* LiNiSO4F in P-1, No. 2: PBEsol+DMFT maximum dynamically screened moment of a d shell in the paramagnetic state 1.904 μ_B, highest instantaneous on-site magnetic moment of the d electrons 1.929 μ_B
* Ta2Ru in Fmmm, No. 69: PBEsol V/N 16.2 A^3/atom
* Pd6InSb in P-6m2, Pb substituting for In, 1 in 6: BEEF-vdW N(E) within ~0.4 eV of E_F 0.451 states/eV per atom
* zinc-blende BP in F-43m, No. 216, Sb on the B site, 1/27 substitution: PBEsol ΔE_sub 6.07 eV
* ZrNb2CN2 in P-3m1, No. 164, Ta on the Zr site, 1/4 substitution: optB86b-vdW N(E) within ~0.4 eV of E_F 0.415 states/eV per atom
* In2S3 in R-3c, (10-10) surface, 5.7 Å film: sX-LDA theoretical lowest direct band-gap energy E_dir 2.519 eV [lab value: bulk In2S3 (β, I41/amd): smallest direct gap 2.03 eV (300 K, optical)]
* Mg2Zn3Se4Te in R3m: SOGGA directionally averaged hole effective mass (harmonic mean) 0.392 m0
* YSc2S3 in P-3m1, No. 164: r2SCAN+SOC (remark: doubtful: it includes the strain energy of another functional's geometry) enthalpy of formation -2.19 eV/atom
* Ti2TaSi2 in P4/mbm, No. 127: r2SCAN enthalpy of formation -0.79 eV/atom
* D019 WIr3 in P63/mmc, Cr substituting for W, 1 in 6: PBEsol lattice constant a 5.474 angstrom, c-axis length 4.366 angstrom, average bond length at the dopant site (12 nearest neighbors) 2.705 angstrom, relative change in volume per atom -0.916 %
* BaCo2S3 in Cmcm, As substituting for S (4-fold site), 1 in 12: BEEF-vdW (remark: doubtful: it includes the strain energy of another functional's geometry) ΔE_sub -0.11 eV
* ζ′-Au5Sn, Re on the Au site (next to 10 Au and 2 Sn), 1/20 substitution: HSE06 (remark: doubtful) ΔE_sub 2.91 eV
* Y2S2Se in Immm, No. 71, As on the S site, 1/14 substitution: r2SCAN+D3(BJ)-ATM cell spin magnetic moment 1 μ_B, maximum local spin moment 0.504 μ_B
* SrIr2Si2, (100) film, slab thickness of about 8 Å, surface indexed in the ordered cell: r2SCAN theoretical bandgap energy 0.00 eV
* (100) ZrIrSi surface in Pnma, No. 62, thickness t = 6.5 Å: r2SCAN work function φ 4.66 eV
* TiRhP in P31m, No. 157, As on the P site (next to 6 Rh and 3 Ti), 1/9 substitution: PBEsol N(E) within ~0.4 eV of E_F 0.662 states/eV per atom
* V4InGaC2 in P-6m2: r2SCAN+rVV10 N(E) within ~0.2 eV of E_F 0.589 states/eV per atom
* (100) Pb4STe3 surface in C2/m, No. 12, thickness t = 14.5 Å: r2SCAN mean nearest-neighbour distance 2.956 angstrom, separation of the film's two opposite outermost atomic planes 14.84 angstrom, shortest interatomic distance 2.790 angstrom
* CuGa5 in I4/mcm, Co substituting for Cu, 1 in 4: r2SCAN ΔE_sub -1.00 eV
* CuSn2 in Fm-3m, No. 225: OFR2 (remark: doubtful: it includes the strain energy of another functional's geometry) enthalpy of formation 0.06 eV/atom
* (11-20) Zr2Nb2C3 surface in R-3m, No. 166, thickness t = 6.4 Å: HSE06 (remark: doubtful: it includes the strain energy of another functional's geometry) specific surface energy 2.90 J/m²
* (110) Zr2TaFe surface in P4mm, No. 99, thickness t = 10.9 Å: HSE06 magnetic moment 0.21 μB/atom
* In2Al2As2PSb in Cm, No. 8: HISS (remark: doubtful: it includes the strain energy of another functional's geometry) ΔH_mix relative to In2Al2P3Sb (Cm) and In2Al2As3Sb (Cm) 1.620 meV/atom
* Hf2Si in I4/mcm, No. 140: PBEsol enthalpy of formation -0.80 eV/atom [lab value: formation enthalpy -190 kJ/mol (298 K)]